First-principles data

Within optB88-vdW//rev-vdW-DF2, the dissociation of adsorbed CH$_3$CH into adsorbed CH$_2$CH and H on Ru(0001) (remark: the same calculation in rev-vdW-DF2 missed its lab check) is found to have an E$_{TS}$ − E$_{IS}$, with the adsorbed reactant as initial state of 0.40 eV.

formation of cyclo[C(CH$_2$CH$_3$)(O)CCCHCHCH]* and H* from cyclo[C(CH$_2$CH$_3$)(O)CCHCHCHCH]* on the Mo(321) facet was studied in rev-vdW-DF2 (remark: this method missed its lab check), where its E$_{TS}$ − E$_{IS}$, with the adsorbed reactant as initial state equals 0.68 eV.